Calculated properties

orthorhombic Mn3Pd2 in Cmcm, No. 63
functional: r²SCAN+rVV10
shear elastic modulus: 57 GPa
Young's modulus E: 149 GPa

hexagonal YBe2 in P6/mmm, No. 191, (10-11) surface
functional: DFT-r2SCAN
remark: on (10−11), C next to Y, H to Be and Y
dissociative adsorption barrier of gas-phase CH4 (r2SCAN): 0.73 eV
dissociation barrier of adsorbed CH4 (r2SCAN): 0.90 eV
r2SCAN transition-state energy for CH4 dissociation: 0.73 eV

Ca(O2)2 in I4/mmm, interstitial He
functional: DFT-r2SCAN
remark: in a cell of 20 atoms
binding energy (BE) of one additional He atom: -0.34 eV
ΔV_rel(He_i): 1.9 Å3

trigonal Rh3CuGa6 in P3m1, No. 156, (01-13) surface
functional: DFT-r2SCAN
surface energy σ: 1.3 J/m^2

(AsF5)15(COF4) in Pm
functional: rev-vdW-DF2
density: 3.01 g/cm3
E_hull (compound itself excluded from the hull): 21 meV per atom

perovskite calcium hafnium sulfide
functional: DFT-HSE06
calculated bandgap energy: 1.5 eV

β-SbO2 in C2/c
functional: G0W0@r²SCAN (with r²SCAN's spin-orbit coupling added)
calculated spin-orbit-corrected G0W0 minimum direct gap: 4.29 eV
calculated difference between the direct and fundamental band gaps (G0W0+SOC): 0.09 eV

tetragonal SrNd2Co2Si3O12 in I41/acd, No. 142, neutral O vacancy
functional: r²SCAN+U
remark: 4f moments left out
net magnetic moment of the vacancy supercell relative to the pristine supercell: 0.00 μB

WFeSi in Pnma, (012) surface
functional: DFT-r2SCAN
workfunction: 4.5 eV

tetragonal Y8Rh3Pd21 in P4/mmm, No. 123
functional: DFT-r2SCAN
largest site-resolved magnetic moment: 0.62 μB
saturation magnetization: 0.00 T
absolute value of the spin polarization at E_F: 0.00 %
energy change from FM to the most stable non-FM ordering: -12 meV per magnetic atom

orthorhombic Cu2NiSi in Cmce, No. 64, (201) surface, nonmagnetic calculation
functional: DFT-r2SCAN
workfunction: 4.9 eV

CuMgTe2Se2O10 in P-1
functional: r²SCAN+U+rVV10
largest site-resolved magnetic moment: 0.69 μB
saturation magnetization: 0.00 T
energy change from FM to the most stable non-FM ordering: -2 meV per magnetic atom